Calculated properties

S substituting for P in In6PAs2Sb3 (P3m1) (1 in 4) was studied in DFT (PBEsol), where its ΔE_sub equals -0.37 eV.
Within optB88-vdW, P substituting for Pb in rock-salt PbSe (Fm-3m) (1 in 16) (remark: doubtful: it includes the strain energy of another functional's geometry) is found to have a ΔE_sub of 2.51 eV.
Within r2SCAN meta-GGA, a strontium atom occupying a lanthanum lattice site in LaPdGa5 (P4/mmm, tetragonal) (1 in 4) is found to have a ΔE_sub of 1.12 eV.
Within mBEEF, a gallium atom occupying an aluminum lattice site in chalcopyrite AgAlTe2 (1 in 8) (remark: doubtful: it includes the strain energy of another functional's geometry) is found to have a ΔE_sub of 0.51 eV.
A gallium atom occupying an aluminum lattice site (site 2 of 4) in Hf3NbAl8 (Cm, monoclinic) (1 in 24) was studied in PET-MAD-S 1.6 (machine-learned potential), where its ΔE_sub equals 0.13 eV.
Within r2SCAN meta-GGA, a boron atom occupying a carbon lattice site (next to 1 Si and 3 Ti) in Ti2SiMoC4 (P3m1, trigonal) (1 in 16) is found to have a ΔE_sub of 2.17 eV.
An arsenic atom occupying a silicon lattice site in ordered TaNiGe0.5Si0.5 (Pmc2_1, orthorhombic) (1 in 4) was studied in DFT (PBEsol), where its ΔE_sub equals 0.68 eV.
Within MACE-MPA-0 (machine-learned potential), an indium atom occupying a selenium lattice site in plumboselite (Pb3SeO5) (1 in 4) (remark: doubtful: it includes the strain energy of another functional's geometry) is found to have a ΔE_sub of 0.37 eV.
Within DFT (PBEsol), Ga substituting for Zn (next to 6 Cu and 8 Zn) in Cu4Zn3 (I4/mmm) (1 in 15) is found to have a ΔE_sub of 0.03 eV.
Within DFT (PBEsol), a palladium atom occupying a tungsten lattice site (site 2 of 2) in TiW2NbO8 (Pmm2, orthorhombic) (1 in 4) is found to have a ΔE_sub of 0.04 eV.
Te substituting for P in MgGeP2 (I-42d) (1 in 16) was studied in HSE06 hybrid DFT (remark: doubtful: it includes the strain energy of another functional's geometry), where its ΔE_sub equals 1.20 eV.
A titanium atom occupying a zirconium lattice site in reidite (ZrSiO4) (1 in 4) was studied in BLYP (remark: doubtful: it includes the strain energy of another functional's geometry), where its ΔE_sub equals 2.49 eV.
Within r2SCAN meta-GGA, Rh substituting for Zr in Zr2Si (I4/mcm) (1 in 16) is found to have a ΔE_sub of 0.88 eV.
Within r2SCAN-L, an arsenic atom occupying a boron lattice site in c-BN (1 in 27) is found to have a ΔE_sub of 13.08 eV.
A gold atom occupying a palladium lattice site (14-fold site) in Mg2Pd5P2 (P4/mmm, tetragonal) (1 in 20) was studied in r2SCAN-L (remark: doubtful: it includes the strain energy of another functional's geometry), where its ΔE_sub equals 0.29 eV.
Within r2SCAN meta-GGA, Mo substituting for Hf (site 1 of 2) in Hf2CSe (R3m) (1 in 14) is found to have a ΔE_sub of 2.88 eV.
A tantalum atom occupying a calcium lattice site in CaPd2Ga3 (P6/mmm, hexagonal) (1 in 6) was studied in BEEF-vdW (remark: doubtful: it includes the strain energy of another functional's geometry), where its ΔE_sub equals 2.43 eV.
Within vdW-DF-cx, a bismuth atom occupying a germanium lattice site (next to 1 Ge, 2 Ir and 1 Rh) in Ca2IrRhGe4 (Amm2, orthorhombic) (1 in 16) (remark: doubtful: it includes the strain energy of another functional's geometry) is found to have a ΔE_sub of 0.77 eV.
A tellurium atom occupying an antimony lattice site in LaZnSbS (R-3m, rhombohedral) (1 in 8) was studied in r2SCAN+SOC, where its ΔE_sub equals -0.32 eV.
A zinc atom occupying a platinum lattice site in 1T-PtTe2 (1 in 9) was studied in SOGGA11 (remark: doubtful: it relaxed to a cell whose proportions differ from the given one's by over 8%), where its ΔE_sub equals 1.02 eV.
Within DFT-LDA, a nitrogen atom occupying a boron lattice site in CaPt3B (P-6m2, hexagonal) (1 in 6) (remark: doubtful: it includes the strain energy of another functional's geometry) is found to have a ΔE_sub of 4.02 eV.
Zr substituting for W in TiWP2 (P-3m1) (1 in 9) was studied in AM05 (remark: doubtful: it includes the strain energy of another functional's geometry), where its ΔE_sub equals -1.03 eV.
An arsenic atom occupying a selenium lattice site (10-fold site) in Sr2Bi2O2Se3 (C2/m, monoclinic) (1 in 9) was studied in r2SCAN meta-GGA, where its ΔE_sub equals 2.08 eV.
Within vdW-DF3-opt1, a gallium atom occupying a zinc lattice site in Zn2HfO4 (C2/m, monoclinic) (1 in 10) (remark: doubtful: it includes the strain energy of another functional's geometry) is found to have a ΔE_sub of 0.94 eV.
Within r2SCAN meta-GGA, a titanium atom occupying an indium lattice site in zincblende InSb (F-43m, cubic) (1 in 16) (remark: doubtful) is found to have a ΔE_sub of 0.75 eV.
An yttrium atom occupying a tin lattice site in Cu3Au-type Ni3Sn (1 in 8) was studied in OFR2 (remark: doubtful: it includes the strain energy of another functional's geometry), where its ΔE_sub equals 0.09 eV.
Within PET-OMAD-S (machine-learned potential), Cu substituting for Ge in GeSb4S7 (P-3m1) (1 in 4) (remark: doubtful: it includes the strain energy of another functional's geometry) is found to have a ΔE_sub of 0.35 eV.
A gadolinium atom occupying a titanium lattice site in anatase TiO2 (1 in 10) was studied in HSE06 hybrid DFT, where its ΔE_sub equals 3.44 eV.
Within DFT (PBEsol), Ge substituting for In (14-fold site) in ZrTiPd2Cu2In2 (P-4m2) (1 in 8) is found to have a ΔE_sub of 0.04 eV.
Within WC, Ca substituting for Y in Y2Rh3Ge (R-3m) (1 in 8) (remark: doubtful: it includes the strain energy of another functional's geometry) is found to have a ΔE_sub of 0.64 eV.
A manganese atom occupying a titanium lattice site (5-fold site) in Ti2Ge (P4/nmm, tetragonal) (1 in 16) was studied in AM05 (remark: doubtful: it includes the strain energy of another functional's geometry), where its ΔE_sub equals 1.70 eV.
Within MACE-MPA-0 (machine-learned potential), a lanthanum atom occupying a calcium lattice site (site 2 of 3) in SrCa6Mg2 (P4/mmm, tetragonal) (1 in 24) is found to have a ΔE_sub of 0.31 eV.